Crystal & Space group & System & Functional & Remark & Result \\
\hline
CaYRh$_4$Sn$_2$ (11$\bar{2}$0) & P$\bar{6}$m2 & 11.1 Å thick film & r2SCAN & - & mean distance to the nearest neighbour 2.706 Å; distance between the film's outermost nuclei 8.870 Å; shortest distance between two atoms 2.603 Å \\
Ag$_7$Cu$_2$ (1 0 0) & P$\bar{1}$ & 9.3 Å thick film & r2SCAN & - & mean distance to the nearest neighbour 2.665 Å; distance between the film's outermost nuclei 8.632 Å; shortest distance between two atoms 2.595 Å \\
HfGeN$_2$O (0 1 0) & Cc & 12.3 Å thick film & LDA & - & ionization potential 4.89 eV \\
Au$_5$Cu$_4$ & I4/mmm & - & EAM (force field) & - & shear modulus (Hill average) 34.52 GPa; Young's modulus (Hill average) 95.80 GPa; elastic constant C11 205.1 GPa; elastic constant C12 96.14 GPa; elastic constant C13 130.3 GPa; elastic constant C33 157.8 GPa \\
Nb$_3$Sb$_2$Te$_5$ & I$\bar{4}$3m & Bi$_\text{Te}$ (4-fold site), 1 of 20 replaced & HSE06 & - & calculated widest gap near the Fermi level 1.037 eV; calculated gap between filled and empty levels 0.000 eV \\
Ti$_4$SiC$_2$S & P$\bar{6}$m2 & V$_\text{S}$ (q = 0), 32-atom host supercell, chemical potentials taken from the elemental phases & LDA & doubtful: it includes the strain energy of another functional's geometry & formation energy 4.22 eV \\
CoPdNi$_3$ & Imm2 & - & PBEsol & - & magnetic moment 0.80 μB/atom \\
VW$_2$GeSi$_5$ (0 1 0) & Fmm2 & 6.8 Å thick film & r2SCAN+rVV10 & doubtful: it includes the strain energy of another functional's geometry & surface energy 2.70 J/m2 \\
ilmenite-type MgTiO$_3$ & - & Zn$_\text{Ti}$, 1 of 8 replaced & LDA+U & - & net spin moment of the cell 2 μB; largest spin moment on one atom 0.316 μB \\
RuSbAs & P21/c & (010) surface, 16.1 Å film & r2SCAN & - & mean distance to the nearest neighbour 2.501 Å; distance between the film's outermost nuclei 14.87 Å; shortest distance between two atoms 2.348 Å \\
Cs$_3$As & P6$_3$cm & Sn$_\text{As}$, 1 of 6 replaced & LDA & - & calculated gap between filled and empty levels 0.000 eV \\
K$_2$PbSn$_2$Se$_4$ (0 1 0) & C2/m & 6.2 Å thick film & HISS+SOC & - & calculated smallest direct gap 1.532 eV \\